Simulation summary

| Formula | Space group | Theory | Result | measured |
|---|---|---|---|---|
| 2H-NbS2 | - | r2SCAN | theoretical least direct gap 0.30 eV | - |
| MgMn2Te3 | I-4m2, No. 119 | HSE06 | theoretical least direct gap 3.13 eV; theoretical band gap with spin-orbit coupling 2.87 eV | - |
| Ga5Ge2 | C2/m, No. 12 | r2SCAN | theoretical least direct gap 0.90 eV | - |
| HfNb2O7 | C2/c | r²SCAN+rVV10 | theoretical least direct gap 3.49 eV | - |
| BiTaSe4 | P-1 | r²SCAN+rVV10 | theoretical least direct gap 1.10 eV | - |
| CaBe3O4 | P-62c, No. 190 | HSE06 | theoretical least direct gap 5.48 eV; density 2.80 g/cm³; energy above competing phases 69 meV/atom | - |
| CoAlB3O7(OH) | Cmce, No. 64 | HSE06 | theoretical least direct gap 3.81 eV | - |
| ordered Sb2Se2.5S0.5 | P-3m1, No. 164 | r²SCAN+rVV10 | theoretical least direct gap 0.52 eV | - |
| alpha-BeSO4 | - | HSE06 | theoretical least direct gap 9.35 eV | - |
| Ag3CuTeSe | I2_13, No. 199 | HSE06+D3 | theoretical least direct gap 0.95 eV; theoretical band gap with spin-orbit coupling 0.84 eV; density 8.07 g/cm³ | - |
| zinc-blende SiC | - | r2SCAN | theoretical least direct gap 5.04 eV | smallest direct gap 6.0 eV (cubic, 300 K) |
| HgBH3Te | I-4, No. 82 | HSE06 | theoretical least direct gap 2.98 eV | - |
| Y2ScZrO5N | P31m, No. 157 | HSE06 | theoretical least direct gap 3.36 eV; theoretical band gap with spin-orbit coupling 3.27 eV | - |
| TlRuO4 | P2/c, No. 13 | HSE06 | theoretical least direct gap 1.86 eV; density 8.32 g/cm³ | - |
| Y2Zr4O11 | Cm, No. 8 | HSE06 | theoretical least direct gap 5.81 eV; theoretical band gap with spin-orbit coupling 5.63 eV | - |
| Mo2O3 | Immm, No. 71 | r²SCAN+U | theoretical least direct gap 3.17 eV | - |